Computed values

r2SCAN run on S segregated to the coincidence interface between Cu(111) and Al-terminated wurtzite AlN(0001), Γ = 1/0.72 atoms/nm², 13:9 interface supercell, twisted by 13.9°, AlN lattice strained -2.2% and -2.2% (remark: not checked against measurements; an idealized interface, with no sites tried inside the AlN; the conductor would break within itself first; includes a transfer of charge that parted faces wouldn't have) finished: free-surface segregation energy from a substitutional site in bulk Cu (negative if bound) (solute on the AlN fracture surface) = -4.73 eV
r2SCAN run on Ti at the Σ11 (332)[1-10] symmetric tilt grain boundary of fcc Cu, 1 solute atom per 1.20 nm² (remark: not checked against measurements) finished: free-surface segregation energy from a substitutional site in bulk Cu (negative if bound) (solute left where the cleavage finds it) = 0.12 eV
r2SCAN run on Hf segregant at the N-terminated Cu(111)/TiN(111) coincidence interface, Γ = 1/0.66 atoms/nm², 4:3 interface supercell, twisted by 30°, TiN lattice strained -2.4% and -2.4% (remark: not checked against measurements; an idealized interface, with no sites tried inside the TiN; the two sides sheared, so it depends on the coverage) finished: free-surface segregation energy from a substitutional site in bulk Cu (negative if bound) (solute on the Cu fracture surface) = -0.10 eV
r2SCAN run on Si at the Cu(111)/TaN(0001) coincidence interface with N-terminated WC-type TaN, Γ = 1/0.66 atoms/nm², 4:3 interface supercell, twisted by 30°, TaN lattice strained -0.6% and -0.6% (remark: not checked against measurements; an idealized interface, with no sites tried inside the TaN; the fracture surfaces are metastable) finished: free-surface segregation energy from a substitutional site in bulk Cu (negative if bound) (solute on the TaN fracture surface) = -1.33 eV
r2SCAN run on Si at the coincidence-site interface formed by joining Cu(111) to Ru(0001), one solute atom per 0.72 nm², with Ru strained -2.7% and -2.7% to fit a 13:12 surface-cell match at 16.1° rotation (remark: not checked against measurements; an idealized interface, with no sites tried inside the Ru; the conductor would break within itself first) finished: free-surface segregation energy from a substitutional site in bulk Cu (negative if bound) (solute on the Ru fracture surface) = -0.40 eV
r²SCAN+rVV10 run on Sn at the coincidence interface of Cu(111) with two sheets of graphene, one solute atom per 0.66 nm², matched at 12:13 surface cells, rotated by 16.1°, graphene strained by -1.5% and -1.5% (remark: not checked against measurements; an idealized interface, with no sites tried inside the graphene) finished: free-surface segregation energy from a substitutional site in bulk Cu (negative if bound) (solute on the graphene fracture surface) = 2.55 eV
r2SCAN run on Cu(111)/Si-terminated 3C-SiC(111) coincidence interface containing Cl, Γ = 1/0.72 atoms/nm², 13:9 interface supercell, twisted by 13.9°, SiC lattice strained -1.4% and -1.4% (remark: not checked against measurements; an idealized interface, with no sites tried inside the SiC; the conductor would break within itself first; includes a transfer of charge that parted faces wouldn't have) finished: free-surface segregation energy from a substitutional site in bulk Cu (negative if bound) (solute on the SiC fracture surface) = -5.07 eV
r2SCAN run on Ag at the coincidence interface of Cu(111) with Ta-terminated trigonal Ta2N(0001), one solute atom per 0.72 nm², matched at 13:9 surface cells, rotated by 13.9°, Ta2N strained by -1.2% and -1.2% (remark: not checked against measurements; an idealized interface, with no sites tried inside the Ta2N; the conductor would break within itself first) finished: free-surface segregation energy from a substitutional site in bulk Cu (negative if bound) (solute on the Ta2N fracture surface) = -0.73 eV